Simulation summary

PBEsol ΔSCF on r²SCAN+rVV10 geometries predicts that a surface Ir atom (bonded to 9 Ir, and to N and Hf of the adsorbate; 0.2 Å above the adsorbate-free surface's top heavy atom; one of 2 alike) beside the adsorbed product of the step Hf(NMe2)4 → Hf(NMe2)3* + NMe2* on bare Ir(111) (coverage 0.98 per nm²) (remark: its lab check passed, but had no case like this; the product may have lower forms) has a core-level Ir 4f7/2 binding energy (from the Fermi level, calibrated to one measured line) of 60.63 eV and a core-level Ir 4f7/2 binding-energy shift (relative to the substrate's own line) of -0.18 eV.